DFT results

compound & case & method & remark & core-level Pd 3d5/2 binding energy (from the Fermi level, calibrated to one measured line) [eV] & core-level Pd 3d5/2 binding-energy shift (relative to the substrate's own line) [eV] \\
\hline
uncovered (111) face of palladium & surface Pd atom (bonded to 9 Pd, and to Cl of the adsorbate; 0.1 Å above the adsorbate-free surface's top heavy atom; one of 6 alike) beside the adsorbed product of the step TiCl4 → TiCl3* + Cl*, coverage 0.95 per nm² & PBEsol ΔSCF on r2SCAN+rVV10 geometries & its lab check passed, but had no case like this; the product may have lower forms & 334.86 & -0.23 \\